DFT results

MgOsO₄, film, in (010) orientation,, ~13 Å thick ({110} of the parent tetragonal lattice), outermost O replaced by Se | HISS | calculated band gap 0.00 eV
rhombohedral ordered LiMg₀.₅Zn₀.₅N [R3m], (112̄0) slab, film thickness 5.2 Å | HSE06 | calculated band gap 1.71 eV
rhombohedral CoPd₂Ni [R3m] | SOGGA11 | calculated band gap 0.00 eV
monoclinic IrAsTe [P2₁/c] | HSE06 | calculated band gap 0.74 eV
trigonal RuIrPd [P3m1], (112̄0) slab, film thickness 4.1 Å | r2SCAN+SOC | calculated band gap 0.00 eV
monoclinic ordered LaAl₀.₅In₀.₅Se₂ [Pm] | r2SCAN0 | calculated band gap 1.34 eV
monoclinic ordered TiMoSe₃.₅Te₀.₅ [Pm] | r²SCAN | calculated band gap 0.00 eV
rocksalt indium monoselenide [Fm3̄m], (001) slab, film thickness 14.5 Å | r2SCAN+SOC | calculated band gap 0.00 eV; vs experiment: bulk InSe (rhombohedral, R3m): band gap = 1.32 eV (indirect)
SrPo [Fm-3m], (001) surface, 10.1 Å film | revTPSS | calculated band gap 1.80 eV
hexagonal IrAl₃ [P6₃/mmc], (0001) slab, film thickness 3.9 Å | rMS-RPBEl | calculated band gap 0.00 eV
tetragonal CrPt [P4/mmm], (101) slab, film thickness 8.7 Å | PBEsol (remark: not the ground state; doubtful) | calculated band gap 0.00 eV
orthorhombic InAlS₂Se [Cmc2₁], freestanding sheet, 2 layers thick | GW (G₀W₀@PBE) | calculated band gap 3.16 eV
tetragonal Sr₂CaMg₃ [P4/mmm], (110) slab, film thickness 11.5 Å | r2SCAN+rVV10 | calculated band gap 0.00 eV
monoclinic Mg₄In₃Ga₂ [C2/m], (001) slab, film thickness 8.9 Å | HSE06 | calculated band gap 0.00 eV
Pd3Zn2O8 [C2/m], (110) surface, 10.0 Å film | r²SCAN | calculated band gap 0.28 eV
tetragonal FeNbGe₂ [P4/nmm], (100) slab, film thickness 7.2 Å | PBEsol | calculated band gap 0.00 eV
InAs [P42/mnm], (001) surface, 8.6 Å film | WC | calculated band gap 0.67 eV; vs experiment: bulk InAs (zincblende, F-43m): band gap = 0.35 eV (300 K)
hexagonal Hf₃ZrIn₃ [P6₃/m], (0001) slab, film thickness 10.0 Å | HISS | calculated band gap 0.00 eV
SrCaSi [F-43m], (110) surface, 10.4 Å film | HSE12s | calculated band gap 0.64 eV
tetragonal Sc₂PdSi₂ [P4/mbm], (100) slab, film thickness 6.3 Å | PBEsol | calculated band gap 0.00 eV
monoclinic Cr₃CoTe₈ [C2/m], freestanding sheet, 2 layers thick | HSE12s | calculated band gap 0.00 eV
tetragonal Ti₂FeIr₂PdZn₂ [P4̄m2] | HISS | calculated band gap 0.00 eV
monoclinic Pb₆S₅Te [C2/m] | HSE06 | calculated band gap 0.87 eV
tetragonal Ti₂Co₂Cu [P4/mbm], (100) slab, film thickness 6.7 Å | HSE06 | calculated band gap 0.00 eV